First-principles data

Ba3Sc4O9 (R-3m), interstitial Se
functional: the study of a defect (r2SCAN, against HSE06's band edges)
defect formation enthalpy at mid-gap E_F under the growth conditions most favourable to the defect: 4.97 eV